* Si (Fd-3m), Sb on Si's site at the perfect screw dislocation, Burgers vector 1/2⟨110⟩, line along ⟨110⟩, core structure: glide set, reconstructed with a double period, one defect per 15.4 Å of line: DFT-r2SCAN (remark: this method missed its lab check) binding energy to the dislocation (positive if they attract, charge +1) 0.28 eV
* GaAs (F$\bar{4}$3m), As_Ga at the As core of the 90° Shockley partial dislocation, Burgers vector 1/6⟨112⟩, line along ⟨110⟩, glide plane (111), core structure: glide set, with the double-period reconstruction, one defect per 16.0 Å of line: DFT-r2SCAN (remark: this method missed its lab check in Si) binding energy to the dislocation (positive if they attract, charge 0) 1.14 eV